{"compound": "a-InGaZnO (In:Ga:Zn = 2:2:1)", "system": "O atom (bonded to 3 In and 1 Zn at 2.08 to 2.47 Å), sample 6, generated by quenching, no defect introduced", "method": "DFT-r2SCAN", "remark": "such values missed their lab check; a learned potential made the glass", "¹⁷O NMR quadrupolar coupling parameter C_Q [MHz]": 4.12, "EFG asymmetry parameter η": 0.20}
{"compound": "Cl-covered Ge(001)-2×1", "system": "reaction Si (second layer) + Ge (top layer) → Si (top layer) + Ge (second layer) (direct exchange between the top two layers; the two bonded atoms swap places directly, with no adatom or vacancy to help), 2.56 nm² cell", "method": "HSE06-D3(BJ)//r²SCAN+rVV10", "remark": "not checked against measurements", "net energy change on reaction, ΔE [eV]": -0.36}